{"compound": "α-cristobalite SiO2(101) with 4.9 single silanols per nm²", "system": "band of the bend of CH bonded to two C and Hf (mixed with the Si-O stretch of OH bonded to Si; the 5th highest in wavenumber of 6 such; 5 modes per cell) at the reacting site after the step O-H* + HfCp2Cl2 → O-Hf(C5H5)2Cl* + HCl, 1.6 nm² cell", "method": "DFT-PBEsol", "remark": "such values missed their lab check in r2SCAN+rVV10; the product may have lower forms", "ω_harm (intensity-weighted mean) [cm^-1]": 905}